{"formula": "Cl on Sb's site in free-standing monolayer antimonene (buckled honeycomb)", "xc": "rev-vdW-DF2", "remark": "depends on the cell's size; the same atoms are lower as another defect; not checked against measurements", "formation energy when neutral (from Cl2 gas and solid Sb) [eV]": -0.37, "formation energy when neutral (with Sb from the monolayer itself and the rest from the elements) [eV]": -0.17}
{"formula": "V_O at the 180° (010) DW in polar o-phase HfO2 (Pca2_1)", "case": "opposite tetragonal-mode signs in the two domains, no polar-layer offset (locally Pbca), q = +1, defect at nonpolar parent coordinates (0.25, 0.25, 0.25), 4-coordinate O site, 53 Å² of DW per defect, DW motion with O crossing the cation plane", "xc": "r²SCAN on r²SCAN+rVV10 geometries", "remark": "not checked against measurements; uncorrected for its images' field, which can attract the wall", "barrier for the wall to step through the defect (easier direction) [eV]": 1.061, "barrier for the wall to step through the defect (harder direction) [eV]": 1.107, "highest overall climb for the wall to pass the defect (easier direction) [eV]": 1.130, "highest overall climb for the wall to pass the defect (harder direction) [eV]": 1.131}
{"formula": "ZnInGaO4", "sg": "R3m", "case": "Ga-site vanadium, ordered structure, +2 charge state, defect concentration 1×10²⁰ cm⁻³, electron-phonon scattering neglected", "xc": "PBEsol (partly with r²SCAN force constants) + T-matrix and Boltzmann transport", "remark": "the same calculation in r2SCAN missed its lab check on dopants that give free carriers; the defect's scattering is probably a little low; the real, disordered material conducts heat much less well", "lattice thermal conductivity at 300 K (perpendicular to c) [W/(m K)]": 23.0, "lattice thermal conductivity at 300 K (along c) [W/(m K)]": 17.6}
{"formula": "reaction Ru(PhEt)(chd)(g) → Ru(s) + cyclo[C(CHCH2)CHCHCHCHCH](g) + C6H6(g) + 2 H2(g)", "case": "PhEt: ethylbenzene, chd: 1,3-cyclohexadiene", "xc": "r²SCAN+rVV10//rev-vdW-DF2", "remark": "this method missed its lab check, putting depositions too far uphill", "electronic reaction energy [eV]": 0.73, "reaction free energy with each gas at 1 bar (200 °C) [eV]": -1.82, "reaction free energy with each gas at 1 bar (300 °C) [eV]": -2.26, "reaction free energy with each gas at 1 bar (400 °C) [eV]": -2.69}
{"formula": "vacancy-compensated Gd-doped Pca2₁ Hf0.5Zr0.5O2, Gd on 6.25% of cation sites and vacancies on 1.56% of O sites", "case": "(001) film, +3% biaxial strain, one Hf15Zr15Gd2O63 SQS", "xc": "HSE06 on r²SCAN+rVV10 geometries", "remark": "not checked against measurements; 4f levels left out", "calculated band gap (counting any defect levels) [eV]": 4.9}
{"formula": "amorphous In-Ga-O with In:Ga = 1:1", "case": "In atom (bonded to 5 O; 3.34 Å from the defect) at interstitial H (charge -1; as a hydroxyl; nearest metals In at 2.7 Å, In at 2.7 Å, Ga at 2.9 Å, In at 3.0 Å and In at 3.0 Å)", "xc": "r2SCAN", "remark": "not checked against measurements; a learned potential made the glass; metals trap two of the electrons, and in HSE06 such forms are almost never as stable as charge +1; without the cell's charged background, about 0.2 eV higher per unit of positive charge; with the core hole its sign may differ", "initial-state In 1s binding-energy shift (relative to its element's mean in the defect-free film) [eV]": -0.11, "initial-state In 1s binding-energy shift (relative to the same atom without the defect) [eV]": -0.18}
{"formula": "Al3Sc", "sg": "Pm-3m", "case": "Ta substituting for Sc at the (111) coherent twin boundary, mirror twin", "xc": "r²SCAN (VASP)", "remark": "not checked against measurements; the reference site may not be converged", "segregation energy (on the site nearest the fault plane, negative if bound) [eV]": 0.100, "segregation energy (on the lowest site near the fault, negative if bound) [eV]": 0.015, "change in the fault energy per 1% of sites (of the Sc sites, estimated for a dilute random solution) [mJ/m²]": 1.4}
{"formula": "cyclo[CH(SiI2)CHCHCHCH]* on Si-terminated hexagonal MoSi2(10-11)", "xc": "optB88-vdW//rev-vdW-DF2", "remark": "the same calculation in rev-vdW-DF2 missed its lab check; the surface itself rearranges; some starts fell apart, so it may be short-lived", "formation energy (against HI(g), SiH4(g), CH4(g) and H2(g)) [eV]": 2.62}
{"formula": "lacunar spinel GaTa4Se8", "case": "at the r2SCAN equilibrium geometry", "xc": "r²SCAN + Boltzmann transport with a constant relaxation time", "remark": "this method missed its lab check on Hall coefficients for a constant mean free path", "ordinary weak-field Hall coefficient at 295 K (negative if electron-like) [×10⁻¹⁰ m³/C]": -19.9}
{"formula": "amorphous SiO2 film surface with an areal OH density of 4.1/nm²", "case": "reaction O-H* + HfCl4 → O-HfCl3* + HCl at a full inhibitor layer of butylphosphonic acid (bound by BuPO3H2 + OH* → PC4H10O3* + H2O; 3.4 per nm²), less one molecule per cell,, 1.45 nm² supercell", "xc": "ωB97M-V//r²SCAN+rVV10", "remark": "not checked against measurements; one patch of a glass that a learned potential made; the slab has a lower form", "transition-state energy (relative to the separated reactants) [eV]": -1.19, "activation barrier (from the adsorbed state) [eV]": 1.44, "shift of the transition-state energy by the inhibitor (inhibited less uninhibited surface, each at its best site) [eV]": -0.48, "reaction energy (from the separated reactants to the adsorbed products) [eV]": -1.28, "reaction energy (from the separated reactants to the separated products) [eV]": -1.17}
{"formula": "gas-phase dissociation Ru(CO)3(CNMe)⁻ → Ru(CO)2(CNMe)⁻ + CO", "case": "CNMe: methyl isocyanide", "xc": "ωB97M-V//ωB97X-D3(BJ)", "remark": "not checked against measurements", "dissociation energy at 0 K [eV]": 1.76}
{"formula": "α-Al2O3 (0001) (hydroxylated, bridging OH: 15.3 nm⁻²)", "case": "F atom (bonded to W; accepting an H bond from O; one of 5 alike) of intact adsorbed WF6, at a coverage of 0.73/nm²", "xc": "r²SCAN+rVV10", "remark": "a bond of the surface opens", "bond length F-W [Å]": 1.92, "hydrogen-bond length from H to its acceptor (accepted from O) [Å]": 1.78, "height above the adsorbate-free surface's top heavy atom [Å]": 2.5}